Simulation summary

With ωB97M-V//PBE0-D3(BJ), we obtain for the gas-phase reaction SbI3 + HF → SbFI2 + HI (remark: not checked against measurements) a ΔH_298K for the reaction of 34.0 kJ mol⁻¹, a reaction Gibbs free energy at 298 K and 1 bar of 29 kJ mol⁻¹, a reaction Gibbs free energy at 500 K and 1 bar of 24 kJ mol⁻¹ and a reaction Gibbs free energy at 700 K and 1 bar of 19 kJ mol⁻¹.
Calculations on the gas-phase ligand exchange Ru(dmpd)2 + Al(CH3)3 → Ru(dmpd)(CH3) + Al(dmpd)(CH3)2 (dmpd: 2,4-dimethylpentadienyl) with PBE0-D3(BJ)//ωB97X-D3(BJ) (remark: not checked against measurements) yield a 298 K reaction enthalpy of 210.7 kJ mol⁻¹.